Simulation summary

With a mean-field microkinetic model on rev-vdW-DF2 (worse than guessing on published processes), we obtain for thermal ALD of MoSi2 on Si-terminated hexagonal MoSi2(10-11) from Mo(N(CH3)2)4, then SiH3CH3 (doses: 10 Pa for 2 s then 100 Pa for 10 s, with 5 s purges) (remark: this model missed its lab check; growth from the precursor alone may be false; the model has no sink for the precursor's carbon, so any that stays limits growth; saturation is unsure, as dense layers rebuild the surface; unlimited, CVD-like growth from an endless supply of gas, off the film's composition, with solid MoC favoured) a net Mo atom uptake per ALD cycle at 100 °C of 7.3 atoms/nm² and a net Si atom uptake per ALD cycle at 100 °C of 0.0050 atoms/nm².